First-principles data

crystal; symmetry; system; functional; result; measured
Mg3Cd2ZnSe6; P3m1; -; SG4; "stiffness matrix element C13 37.68 GPa; stiffness matrix element C33 79.53 GPa; stiffness matrix element C44 12.90 GPa; Voigt-Reuss-Hill Poisson ratio ν_VRH 0.368; longitudinal sound speed in the polycrystalline material 3.992 km/s; shear sound speed (polycrystalline) 1.822 km/s"; -
rhombohedral BeCd3TeSe3; #160; -; hybrid DFT (HSE06); computed bandgap 1.9 eV; -
orthorhombic TiPtGe2; #26; -; DFT (PBEsol); "cell parameter a 3.351 Å; lattice parameter b 6.433 Å; unit-cell edge length c 6.054 Å; volumetric mass density 9.879 g/cc; average nearest-neighbor distance 2.548 Å; minimum first-shell distance around Ge 2.508 Å"; -
orthorhombic ZrSc2Ti3Sn3; #38; -; BEEF-vdW; DOS within ~0.2 eV of EF 1.187 states/eV per atom; -
tetragonal K3Ca2F7; #139; -; hybrid DFT (HSE06); "onset of the high-absorption region (α ≥ 10/μm) 9.387 eV; optical reflectance for 589 nm light 2.548 %; index of refraction n for 589 nm light 1.380; k (589 nm) 0.000; index of refraction n for 193 nm light 1.448; k (193 nm) 0.000"; -
MnS2; Fmm2; -; rev-vdW-DF2+SOC; "DOS within ~0.2 eV of EF 0.547 states/eV per atom; largest atomic spin magnetic moment 1.157 μB; max. abs. orbital moment on a single atom 0.008 μB"; MnS2 (pyrite, Pa-3): ordered moment = 5 μB (for Mn)
ZrSnS2Te2; P-3m1; -; DFT (LDA); "optical reflectance for 589 nm light 27.73 %; index of refraction n for 589 nm light 2.833; k (589 nm) 0.995; index of refraction n for 193 nm light 1.768; k (193 nm) 2.123"; -
tetragonal ordered GaTe0.5S0.5; #123; at 2 GPa; DFT (r2SCAN); change in cell volume -2.886 %; -
HfTi3C2Se2; P3m1; -; PET-OMat-S (machine-learned potential); volume per atom 14 Å^3/atom; -
orthorhombic MgTi2O4; #63; (001) biaxial strain, ε∥ = +3%, ε⊥ = 0; PET-OMAD-S (machine-learned potential); "strain energy 23.87 meV per atom; mean biaxial stress (tension positive) 12.31 GPa"; -
trigonal TaVSi3C5; #156; -; MVS; DOS within ~0.2 eV of EF 0.300 states/eV per atom; -
tetragonal Cu9AuSn2; #123; -; DFT (PBEsol); formation energy from the elements 0.0 eV atom⁻¹; -